PBE gives TaNbS5 (Imma) (at 0.5 GPa) a lattice constant a of 4.832 Å, a lattice constant b of 9.475 Å, a lattice constant c of 15.12 Å, a density of 4.167 g/cm³, a mean distance to the nearest neighbour of 2.342 Å and a shortest distance from Ta to its first shell of neighbours of 2.223 Å.
r2SCAN predicts that ordered Ta$_{0.5}$Nb$_{0.5}$P (Cm, No. 8) has a lattice constant a of 11.90 Å, a lattice constant b of 3.331 Å, a lattice constant c of 6.661 Å, a density of 8.797 g/cm³, a mean distance to the nearest neighbour of 2.531 Å and a β of the conventional cell of 106.2 °.
r2SCAN predicts that ordered Hf$_{0.5}$Ti$_{0.5}$N (P4/mmm, No. 123) has a lattice constant a of 3.111 Å, a lattice constant c of 4.396 Å, a density of 9.928 g/cm³, a mean distance to the nearest neighbour of 2.198 Å, a shortest distance from Hf to its first shell of neighbours of 2.198 Å and a longest distance from Hf to its first shell of neighbours of 2.200 Å.
PBE predicts that TiSiO$_{4}$ (Cmmm, No. 65) has a lattice constant a of 6.294 Å, a lattice constant b of 6.360 Å, a lattice constant c of 2.802 Å, a density of 4.143 g/cm³, a mean distance to the nearest neighbour of 1.840 Å and a shortest distance from Ti to its first shell of neighbours of 1.924 Å.
PBE predicts that AuAgGa$_{2}$ (Fm$\bar{3}$m, No. 225) (at 6 GPa) has a lattice constant a of 6.465 Å, a density of 10.92 g/cm³, a mean distance to the nearest neighbour of 2.799 Å, a shortest distance from Ag to its first shell of neighbours of 2.799 Å, a longest distance from Ag to its first shell of neighbours of 2.799 Å and a change in volume of -6.824 %.
PBE+D3(BJ) gives ordered Mo$_{0.25}$W$_{0.75}$S$_{2}$ (R3m, No. 160) a lattice constant a of 6.313 Å, a lattice constant c of 18.07 Å, a density of 7.221 g/cm³, a mean distance to the nearest neighbour of 2.404 Å, a shortest distance from S to its first shell of neighbours of 2.403 Å and a longest distance from S to its first shell of neighbours of 2.410 Å.
PBE gives murdochite-type Ni$_{6}$MnO$_{8}$ (remark: not the ground state) a lattice constant a of 8.397 Å, a density of 6.004 g/cm³ and a mean distance to the nearest neighbour of 2.011 Å. When it is measured, a = 8.312 Å.
PBE gives AgPd6AuSn4 (P-3m1) (at 1.5 GPa) a lattice constant a of 4.608 Å, a lattice constant c of 11.49 Å, a density of 11.14 g/cm³, a mean distance to the nearest neighbour of 2.753 Å, a shortest distance from Ag to its first shell of neighbours of 2.859 Å and a longest distance from Ag to its first shell of neighbours of 3.138 Å.
PBEsol gives TaIrCo$_{2}$ (P4/mmm, No. 123) (at 10 GPa) a lattice constant a of 3.686 Å, a lattice constant c of 3.622 Å, a density of 16.57 g/cm³, a mean distance to the nearest neighbour of 2.584 Å, a shortest distance from Co to its first shell of neighbours of 2.584 Å and a longest distance from Co to its first shell of neighbours of 2.606 Å.
PBE+D3(BJ) predicts that Bi$_{6}$TeSe$_{5}$ (P3m1, No. 156) (+2% (0001) biaxial strain) has a lattice constant a of 4.338 Å, a lattice constant c of 22.32 Å, a density of 8.109 g/cm³, a mean distance to the nearest neighbour of 2.983 Å, a shortest distance from Te to its first shell of neighbours of 3.068 Å and a longest distance from Te to its first shell of neighbours of 3.068 Å.
r2SCAN gives a sheet of NbZrS2Te2 a lattice constant a of 3.642 Å, a lattice constant b of 6.383 Å, a mean distance to the nearest neighbour of 2.615 Å, a height between the outermost atoms of 3.822 Å, a shortest distance from Zr to its first shell of neighbours of 2.557 Å and a longest distance from Zr to its first shell of neighbours of 2.557 Å.
rev-vdW-DF2 gives BN (Fmm2) (+1.2% biaxial strain in the (010) plane) a lattice constant a of 2.543 Å, a lattice constant b of 6.564 Å, a lattice constant c of 4.397 Å, a density of 2.247 g/cm³, a mean distance to the nearest neighbour of 1.467 Å and a shortest distance from N to its first shell of neighbours of 1.467 Å. In experiments on unstrained BN (phase not stated), the density is 2.27 g/cm³ (theoretical density).
PBE gives Hf$_{2}$Ti$_{2}$CN$_{3}$ (Pmm2, No. 25) (-1.5% (010) biaxial strain) a lattice constant a of 3.088 Å, a lattice constant b of 4.486 Å, a lattice constant c of 6.159 Å, a density of 9.862 g/cm³, a mean distance to the nearest neighbour of 2.151 Å and a shortest distance from C to its first shell of neighbours of 2.152 Å.
PBE gives ordered Zr$_{0.5}$Ti$_{0.5}$N (P4/mmm, No. 123) (+3% strain applied along the [001] axis) a lattice constant a of 3.135 Å, a lattice constant c of 4.571 Å, a density of 6.175 g/cm³, a mean distance to the nearest neighbour of 2.217 Å, a shortest distance from Ti to its first shell of neighbours of 2.217 Å and a longest distance from Ti to its first shell of neighbours of 2.286 Å.
PBE predicts that Fe2Co2PdPtMnNi (R3m) has a lattice constant a of 2.701 Å, a lattice constant c of 49.35 Å, a density of 10.30 g/cm³, a mean distance to the nearest neighbour of 2.522 Å, a shortest distance from Pd to its first shell of neighbours of 2.671 Å and a longest distance from Pd to its first shell of neighbours of 2.716 Å.
PBE predicts that CuInIr$_{4}$O$_{8}$ (F$\bar{4}$3m, No. 216) has a lattice constant a of 8.900 Å, a density of 10.13 g/cm³, a mean distance to the nearest neighbour of 2.099 Å, a shortest distance from Ir to its first shell of neighbours of 2.080 Å and a longest distance from Ir to its first shell of neighbours of 2.093 Å.
PBEsol gives Sr$_{5}$Mo$_{5}$Si$_{6}$ (Cm, No. 8) a lattice constant a of 10.71 Å, a lattice constant b of 12.82 Å, a lattice constant c of 7.481 Å, a density of 4.867 g/cm³, a mean distance to the nearest neighbour of 2.605 Å and a β of the conventional cell of 133.8 °.
PBE gives ordered CuGa$_{0.5}$Al$_{0.5}$Se$_{2}$ (I$\bar{4}$, No. 82) a lattice constant a of 5.657 Å, a lattice constant c of 11.20 Å, a density of 5.000 g/cm³ and a mean distance to the nearest neighbour of 2.437 Å.
PBEsol predicts that Si$_{2}$CGe (Pmn2$_{1}$, No. 31) has a lattice constant a of 3.378 Å, a lattice constant b of 7.177 Å, a lattice constant c of 4.875 Å, a density of 3.957 g/cm³, a mean distance to the nearest neighbour of 2.020 Å and a shortest distance from C to its first shell of neighbours of 1.912 Å.
r2SCAN gives FeSbO$_{4}$ (F222, No. 22) a lattice constant a of 5.474 Å, a lattice constant b of 5.476 Å, a lattice constant c of 9.888 Å, a density of 5.415 g/cm³, a mean distance to the nearest neighbour of 1.973 Å and a shortest distance from Sb to its first shell of neighbours of 1.963 Å. Experimentally, FeSbO4 (rutile, P42/mnm) has a density of 6 g/cm³ (powder).
PBEsol gives a free-standing 2D crystal of PtPdS$_{4}$ a lattice constant a of 3.519 Å, a lattice constant b of 6.093 Å, a mean distance to the nearest neighbour of 2.370 Å, a height between the outermost atoms of 2.447 Å, a shortest distance from Pt to its first shell of neighbours of 2.370 Å and a longest distance from Pt to its first shell of neighbours of 2.371 Å.
PBE predicts that Mn3Ir (P63/mmc) has a lattice constant a of 5.166 Å, a lattice constant c of 4.042 Å, a density of 12.69 g/cm³ and a mean distance to the nearest neighbour of 2.461 Å. Experiment gives Mn3Ir (L12 (AuCu3 type), Pm-3m) a density of 11070 kg/m³.
PBEsol predicts that ordered Hf$_{0.75}$Ti$_{0.25}$O$_{2}$ (I$\bar{4}$2m, No. 121) has a lattice constant a of 4.985 Å, a lattice constant c of 10.29 Å, a density of 9.237 g/cm³ and a mean distance to the nearest neighbour of 1.970 Å.
PBEsol predicts that PbBi2Te4 (I-4m2) (at 3 GPa) has a lattice constant a of 6.143 Å, a lattice constant c of 12.15 Å, a density of 8.222 g/cm³ and a mean distance to the nearest neighbour of 3.045 Å. In the lab, PbBi2Te4 (trigonal, R-3m) at ambient pressure shows a density of 7.92 g/cm³.